{"compound": "Zn2PBr", "space_group": "I-42d", "method": "HSE06", "remark": "doubtful", "m_h* (harmonic average over directions) [m₀]": 0.755}
{"compound": "CrBa2O3F", "space_group": "P4/nmm", "method": "r²SCAN", "m_h* (harmonic average over directions) [m₀]": 3.144, "largest local magnetic moment (spin contribution) [μB]": 2.455}
{"compound": "Li8Ca2AsP3", "space_group": "Pm", "method": "LDA", "remark": "doubtful: it includes the strain energy of another functional's geometry", "energy of mixing ΔE_mix (reference states: CaLi4P2 and CaLi4As2, both in space group R-3m) [meV/atom]": 1.568}
{"compound": "ZrVTe4 (zirconium vanadium telluride)", "space_group": "P2/m", "system": "sheet, thickness 1 layer", "method": "TM", "largest local magnetic moment (spin contribution) [μB]": 1.502}
{"compound": "Ba-Mg-In compound Ba2Mg6In", "space_group": "C2/m", "method": "PBEsol", "bulk modulus B_0 [GPa]": 28}
{"compound": "Ta-Co-Ni-Al compound Ta2Co5NiAl4", "space_group": "I4/mmm", "method": "PBEsol", "speed of sound (longitudinal, polycrystalline) [km s⁻¹]": 6.106, "polycrystalline shear wave velocity [km s⁻¹]": 3.384, "Debye temperature (elastic) [K]": 488.7}
{"compound": "Mg-Pd-Au-Bi compound Mg2Pd4AuBi", "space_group": "R-3m", "system": "(11-20)-oriented surface, 6.8 Å thick film", "method": "PBEsol", "surface energy [J/m²]": 1.05}
{"compound": "CaH2F4", "space_group": "Fddd", "system": "(010)-oriented surface, 5.0 Å thick film", "method": "r²SCAN", "electron affinity χ [eV]": 1.25}